Calculated properties

* hydroxylated m-HfO₂(1̄11) with terminal and bridging OH coverages of 2.3 and 2.3 nm⁻², N atom (in C6H18N3Zr; bonded to 2 C and Zr) of reacted Zr(NMe2)4 (split into C6H18N3Zr (on Hf and O) and C2H7N (with H from the slab, with no bond to the surface)), coverage 0.76 per nm²: PBEsol ΔSCF on r2SCAN+rVV10 geometries (remark: its lab check passed, but had no case like this; other products may be lower) core-level N 1s binding energy (from the vacuum level of the adsorbate-free surface, calibrated to one measured line) 402.81 eV